Calculated properties

According to PBE, ScInN<sub>2</sub> (space group R-3m) has an a-axis length of 3.283 Å, a c-axis lattice parameter of 15.75 Å, a theoretical density of 6.361 g/cm³ and a mean nearest-neighbor separation of 2.286 Å.